First-principles data

The band of the Si-O stretch of OH bonded to Si (mixed with the motion of the slab's own bonds; the higher in wavenumber of 2 such; one mode per cell) at the reacting site after the step O-HfCl3* + H2O2 → O-HfCl2(OOH)* + HCl (earlier: HfCl4 binds at O-H and loses Cl as HCl) on α-cristobalite SiO2(101) with 4.9 single silanols per nm² (1.6 nm² cell) was studied in DFT-PBEsol (remark: the product may have lower forms), where its mean bond length ⟨r⟩ of the stretching bonds equals 1.620 Å.